{"compound": "bare Ru(0001)", "system": "surface Ru atom (bonded to 9 Ru, and to N of the adsorbate; level with the adsorbate-free surface's top heavy atom; one of 2 alike) beside the adsorbed product of the step NMe2* → MeN=CH2* + H* (earlier: NMe2 is adsorbed alone), coverage 0.99 per nm²", "method": "r2SCAN ΔSCF on r2SCAN+rVV10 geometries", "remark": "its lab check passed, but had no case like this; the product may have lower forms", "Ru 3d5/2 binding energy (referenced to the Fermi level, calibrated to one measured line) [eV]": 279.83, "EB(Ru 3d5/2) − EB(substrate Ru 3d5/2) [eV]": -0.17, "Ru 3d5/2 CLS in the initial-state approximation, relative to the substrate peak [eV]": -0.12, "final-state relaxation term in BE(Ru 3d5/2) − BE(substrate Ru 3d5/2) [eV]": -0.05}
{"compound": "clean RuAl(110)", "system": "surface Ru atom (bonded to H, 6 Al and 4 Ru, and to Si of the adsorbate; 0.1 Å above the adsorbate-free surface's top heavy atom; one of 2 alike) beside reacted SiH2Cl2 (split into ClSi (on Ru), 2 × H (on Ru) and Cl (on Al and Ru)), surface concentration Γ = 1.00 nm⁻²", "method": "r2SCAN ΔSCF on r2SCAN+rVV10 geometries", "remark": "its lab check passed, but had no case like this; its calibration, in a metal, may not carry over; other products may be lower", "Ru 3d5/2 binding energy (referenced to the Fermi level, calibrated to one measured line) [eV]": 279.02}